Calculated properties

[DFT (PBE)] YNbO4 (space group P-4m2): formation energy per atom = -2.9 eV atom⁻¹
[DFT (PBEsol)] ordered Mg0.5Cd0.5SnO3 (space group #146): hole eff. mass (directional harmonic avg.) = 2.184 m0
[r2SCAN meta-GGA] Hf2ZrGeO8 (space group #8), in the Hf2TiGeO8 lattice: calculated band gap = 4.6 eV
[PET-OMat-S (machine-learned potential)] Sr2AgAuP2 (space group #187): volume per atom = 24 Å³/atom
[GFN1-xTB (tight binding)] Ga2AlP3 (space group #8): volume per atom = 22 Å³/atom
[DFT (PBE)] tetragonal SrTiO3 (space group I4/mcm), -3.6% biaxial strain in the (001) plane (remark: doubtful): hole eff. mass (directional harmonic avg.) = 4.512 m0
[DFT (PBE)] CuAg2TeS3Br (space group #8): volume per atom = 24 Å³/atom
[HSE06 hybrid DFT] VSnS4 (space group #156), biaxially strained by -2.25% in the (0001) plane: calculated band gap = 0.7 eV
[DFT (PBE)] MnFeGe2 (space group #191): mean density of states in a window of roughly ±0.4 eV centred on EF = 0.827 states/eV per atom, spin polarization near EF = -15.84 %, max. atomic spin moment ms = 1.660 μ_B
[PET-OMat-S (machine-learned potential)] C15 ZrZn2 (space group #227): G_Hill = 55.41 GPa, Young's modulus (Voigt–Reuss–Hill average) = 140.4 GPa, elastic modulus C11 = 176.5 GPa, elastic modulus C12 = 62.58 GPa, elastic modulus C44 = 54.40 GPa, Poisson's ratio from the Hill-averaged bulk and shear moduli = 0.267
[DFT (PBEsol)] Na3AuH4O4 (space group #8): formation energy per atom = -1.1 eV atom⁻¹
[PBE+U] Sr5V3Fe2O15 (space group #164): net spin moment = 0.4 Bohr magnetons per atom
[r2SCAN meta-GGA] Ga2PAs (space group P3m1), on the lattice of Al2PAs: calculated lowest direct band-gap energy E_dir = 1.115 eV [measured: GaP0.5As0.5 (alloy, F-43m): smallest direct gap 2.04 eV (polycrystal, 1e+17 carriers per cm³, 300 K, electroreflectance)]
[revPBE] La2Ag4MgTl (space group #123) (remark: doubtful: it includes the strain energy of another functional's geometry): formation energy per atom = -0.2 eV atom⁻¹
[DFT (PBE)] ordered Sn0.5Ge0.5 (space group #44), biaxially strained by +0.5% in the (001) plane: distance from Sn to its farthest first-shell neighbor = 2.870 angstrom, ε⊥ (normal to the (001) plane) = -0.428 %
[DFT (PBEsol)] Ba2TiVS6 (space group #164), ε_[11-20] = +1.5%, uniaxial (remark: doubtful): mean density of states in a window of roughly ±0.2 eV centred on EF = 0.337 states/eV per atom
[DFT (PBEsol)] ordered Ga1.5Al0.5O3 (space group #146), ε_[0001] = +0.75%, uniaxial: strain averaged over the two transverse directions = -0.165 %
[DFT (PBEsol)] MgZn5O6 (space group #21), ε_[001] = +3%, uniaxial: unit-cell edge length a = 4.500 angstrom, unit-cell edge length b = 13.50 angstrom, unit cell dimension c = 4.696 angstrom, theoretical density = 5.206 g/cc, mean NN distance = 1.974 angstrom, distance from magnesium to the closest atom in its first coordination shell = 1.970 angstrom
[PET-MAD-S 1.6 (machine-learned potential)] Sb3B5As8 (space group #6): volume per atom = 21 Å³/atom
[DFT (PBEsol)] MgMnO2 (space group #123) (remark: not the ground state): formation energy per atom = -1.7 eV atom⁻¹
[DFT (PBEsol)] ordered Mg0.25Cd0.25Zn0.5Se (space group #156): formation energy per atom = -0.7 eV atom⁻¹
[rev-vdW-DF2] Na2V3S6Te (space group #189), shear strain of +1.12% between the [0001] and [1-100] directions: mean density of states in a window of roughly ±0.4 eV centred on EF = 0.428 states/eV per atom
[r2SCAN meta-GGA] TiTaCoAl (space group #47) (remark: doubtful: it includes the strain energy of another functional's geometry): formation energy per atom = -0.2 eV atom⁻¹
[r2SCAN meta-GGA] SnZrSe4 (space group #82), +3% equibiaxial strain in (001), other strain components zero: conduction-band effective mass = 0.64 m0